Q: What does r²SCAN give for ZrCdRbF7 in Cmcm, #63?
A: The D_calc is 4.34 g/cm³, the formation energy with respect to competing phases is 2 meV atom⁻¹ and the cohesion energy is 4.80 eV per atom.

Q: What does GGA-PBE give for Ni3O5 in C2/c, #15?
A: The D_calc is 5.74 g/cm³, the formation energy with respect to competing phases is 38 meV atom⁻¹, the cohesion energy is 4.45 eV per atom and the Fermi-level density of states is 0.57 per eV per atom.

Task: estimate the HSE result for IrSBr5 in C2, #5.
Answer: calculated E_g (direct) 2.48 eV

Q: What does r²SCAN+rVV10 give for tetragonal MnCuAs in P4/nmm?
A: The D_calc is 7.22 g/cm³, the formation energy with respect to competing phases is 54 meV atom⁻¹, the cohesion energy is 3.80 eV per atom and the Fermi-level density of states is 0.15 per eV per atom.

Q: What does r²SCAN give for PdCuBa2O4 in P21/m, #11?
A: The D_calc is 6.24 g/cm³, the formation energy with respect to competing phases is 30 meV atom⁻¹ and the cohesion energy is 4.74 eV per atom.

Task: estimate the PBEsol+DMFT at 600 K result for flinkite (Mn3AsO8H4).
Answer: proportion of states on the magnetic ions at that gap's poorer edge 57 %

Task: estimate the GGA-PBE result for V2AuNa3O4 in P-3m1, #164.
Answer: heat of formation -1.66 eV per atom

Q: What does GGA-PBEsol give for Sr4BaO5 in I4/m, #87?
A: The full-QHA α_V/3 at 300 K (PBEsol) is 14.8 10⁻⁶/K and the fraction of the positive thermal expansion canceled by negative-Grüneisen modes at 300 K (PBEsol) is 0.0 %.

Task: estimate the r²SCAN result for Y2CdO2Cl4 in P21/m.
Answer: compression modulus 27 GPa

Q: What does r²SCAN+rVV10 give for Sn2Rb2O5 in C2/m, #12?
A: The elastic shear modulus is 23.4 GPa and the modulus of elasticity is 61.9 GPa.

Q: What does r²SCAN give for CrGaSe3 in Pnma, #62?
A: The maximum altermagnetic spin splitting is 0.14 eV, the average altermagnetic (AM) splitting of opposite-spin bands is 0.017 eV and the energy of the lowest non-altermagnetic order relative to the lowest altermagnetic order is 1.3 meV per magnetic atom.

Task: estimate the r²SCAN result for Re2Se3S in P-1, #2.
Answer: ion-clamped dielectric constant (r²SCAN) 11.58

Task: estimate the r²SCAN+rVV10 with independent particles and HSE06's gap, at long wavelengths result for orthorhombic PbCsBr3 (gap: HSE06, wavelength: 589, thickness: 500).
Answer: index of refraction n(λ → ∞) at the independent-particle level 1.98 and long-wavelength birefringence in the independent-particle approximation 0.072

Q: What does r²SCAN+U give for Co5LiO8 in F-43m, #216?
A: The volume is 9.2 Å³/atom.

Task: estimate the r²SCAN+rVV10 result for Cs3VO(CO3)(O2)2 in Cm.
Answer: magnetic moment 0.00 μB/atom

Q: What does r²SCAN give for VK4P2I2 in P42/m, #84?
A: The volume is 43.1 Å³/atom.

Q: What does r²SCAN+rVV10 give for 6H-MnCsF3?
A: The D_calc is 4.92 g/cm³, the formation energy with respect to competing phases is -18 meV atom⁻¹ and the cohesion energy is 4.41 eV per atom.

Task: estimate the r²SCAN+rVV10 result for CsBrCl2 in R-3m, #166.
Answer: heat of formation -1.34 eV per atom

Task: estimate the G₀W₀@r²SCAN result for Sr2(HSO4)2(SO4) in C2/c (start: r²SCAN).
Answer: minimum direct gap from r²SCAN-based G₀W₀ 9.60 eV and r2SCAN-based G0W0 direct–fundamental gap difference 0.12 eV

Task: estimate the r²SCAN+rVV10 result for KBF2O2H2 in P212121, #19.
Answer: calculated E_g (direct) 6.70 eV

Task: estimate the GGA-PBE result for VOF in Fddd, #70.
Answer: compression modulus 175 GPa

Q: What does r²SCAN give for Lu6AgC2Bi in R-3m?
A: The D_calc is 10.79 g/cm³, the cohesion energy is 5.20 eV per atom and the Fermi-level density of states is 0.16 per eV per atom.

Q: What does r²SCAN give for Hf3BN in R-3m, #166?
A: The heat of formation is -1.09 eV per atom.

Q: What does RPBE against the same mixture give for Y2Rh3PtSi4 in Ibam (compare: mixture)?
A: The RPBE reaction energy for formation from the competing phases is 20 meV atom⁻¹.